Computed values

1. tetragonal InRu₃Ti₂ in P4/mmm: PET-MAD-S 1.6 (machine-learned potential) lowest optical phonon at the zone centre (negative if imaginary) 92.37 cm⁻¹
2. tetragonal ordered Cs₀.₅Li₀.₅Br in P4/mmm: LDA (remark: doubtful: the cell and its end members may not have kept one structure) energy of mixing from LiBr and CsBr in the Fm-3m structure 285.3 meV/atom
3. hexagonal Rh₃Ta in P6₃/mmc: PBEsol lowest optical phonon at the zone centre (negative if imaginary) 107.8 cm⁻¹
4. SrLaPt2P2 in P-3m1: r2SCAN (remark: without LO-TO splitting) highest zone-center phonon frequency 287 cm⁻¹
5. LuRbO2 in R-3m: DD-RSH-CAM calculated smallest direct gap 3.284 eV
6. monoclinic Ag₂FrRbSeTe in C2/m: PET-MAD-S 1.6+D3(BJ) (machine-learned potential) formation energy -0.74 eV per atom
7. monoclinic Br₄I₂InTlZn in C2: r2SCAN mean electron effective mass 0.92 electron masses
8. ZnSeO4 in I41/a: optB86b-vdW (remark: doubtful: it includes the strain energy of another functional's geometry) formation energy -0.95 eV per atom [observed: ZnSeO4 (phase not stated): formation enthalpy = -674 kJ/mol]